Calculated properties

- GaN (gallium nitride), indium-on-gallium substitution next to a gallium vacancy, charge -1, spin 1, about Cs symmetry, nucleus: Ga with 4 N at 1.87 to 1.97 Å, 3.86 Å from the atom with the most spin: HSE (remark: the isotropic part lacks core polarization) A_iso(⁶⁹Ga) -4.48 MHz, Ga-69 dipolar hyperfine constant A_dip (A∥ = A_iso + 2A_dip) 0.19 MHz
- beta-Ga2O3 (C2/m), Li on Ga's site, charge +1, spin 3/2, on the Ga site with 4 O at a mean 1.84 Å, about Cs symmetry, nucleus: Ga with 6 O at 1.93 to 2.06 Å, 4.39 Å from the atom with the most spin, mean of 2 alike: HSE (remark: the ground state is unsure; the isotropic part lacks core polarization) A_iso(⁶⁹Ga) -19.1 MHz, Ga-69 dipolar hyperfine constant A_dip (A∥ = A_iso + 2A_dip) -0.21 MHz